Calculated properties

| formula | system | method | remark | result |
|---|---|---|---|---|
| Cl on the Al site at the coincidence interface between RuAl(110) and O-terminated α-quartz SiO2(0001) | area per solute 1.26 nm², supercell with 10:6 surface cells, rotation angle 0°, in-plane strains in SiO2 of 1.1% and -1% | r²SCAN | not checked against measurements; an idealized interface, with no sites tried inside the SiO2; the partner has distorted; may not be fully relaxed; the host has moments that may be an artifact; the interface was relaxed in a higher electronic state; the solute relaxes over 1 Å off that site | minimum segregation energy over all sites, relative to a substitutional site in bulk RuAl (negative if bound) -4.23 eV |
| RuAl (CsCl prototype), Σ3 (111)[1-10] symmetric tilt grain boundary, Zn on Al site | one segregated atom for every 0.62 nm² of boundary | r²SCAN | not checked against measurements | minimum segregation energy over all sites, relative to a substitutional site in bulk RuAl (negative if bound) -0.70 eV |
| Ni substituting for Ru at the coincidence interface of RuAl(110) with N-terminated TiN(111) | substituting on the most open Ru site, one solute atom per 1.64 nm², matched at 13:21 surface cells, rotated by 11.3°, TiN strained by 1.7% and -1.2% | r²SCAN | not checked against measurements; an idealized interface, with no sites tried inside the TiN | energy of the segregated solute minus that of the solute on a substitutional site in bulk RuAl 0.08 eV |